Calculated properties

## hexagonal YNi3Cu2 (#191), biaxially strained by +1.5% in the (0001) plane, cell otherwise fixed
HSE12s+SOC results
computed band-gap energy: 0.00 eV